Computed values

formula, system, theory, remark, result
"tricarbonyl(1,3-cyclohexadiene)ruthenium adsorbed on TiN(111), with a full layer of O in the places of the next N, and H on one O in three", "coverage 1.08 per nm², intact", r²SCAN+rVV10, an idealized termination, net charge of the adsorbed species by Bader partitioning 0.04 e; ΔΦ_ads 0.01 eV
SiHCH3/CoSi2(110) with mixed Co/Si termination, -, rev-vdW-DF2, -, net charge of the adsorbed species by Bader analysis 0.08 e; change in work function due to adsorption of one adsorbate per 1.21 nm² -0.49 eV; highest adsorbate normal-mode frequency (harmonic approximation) 3040 cm-1
adsorbed CH3 on Ru(0001) with preadsorbed O at 13.8 atoms/nm², 1.02 nm² cell, rev-vdW-DF2, -, net charge of the adsorbed species by Bader analysis -0.01 e; work-function difference between the surface with and without the adsorbate -0.32 eV; highest adsorbate normal-mode frequency (harmonic approximation) 3114 cm-1
Co(CO)3(NO) on amorphous SiO2 with 4.1 OH/nm², "coverage 0.69 per nm², intact", r²SCAN+rVV10, "one small patch, and a learned potential made the glass; the surface is metastable, as it has a lower form", net charge of the adsorbed species by Bader partitioning 0.00 e; change in vacuum level on adsorption 0.05 eV
C2 adsorbed on Al/Sc-terminated Al3Sc(111), -, rev-vdW-DF2, the surface itself rearranges, net charge of the adsorbed species by Bader analysis -2.90 e; change in work function due to adsorption of one adsorbate per 1.16 nm² -0.06 eV; highest adsorbate normal-mode frequency (harmonic approximation) 1235 cm-1
HF adsorbed on bare Ir(111), "coverage 0.98 per nm², intact", r²SCAN+rVV10, -, net charge of the adsorbed species by Bader partitioning -0.03 e; ΔΦ_ads 0.07 eV
BH3 on bare alpha-Al2O3(0001), "coverage 0.73 per nm², intact", r²SCAN+rVV10, -, net charge of the adsorbed species by Bader partitioning -0.03 e; change in vacuum level on adsorption 0.20 eV
thiophene adsorbed on bare C54-TiSi2(001), "coverage 0.64 per nm², intact", r²SCAN+rVV10, "the thin slab distorts; the surface is metastable, as it has a lower form", net charge of the adsorbed species by Bader partitioning -1.50 e; ΔΦ_ads -0.18 eV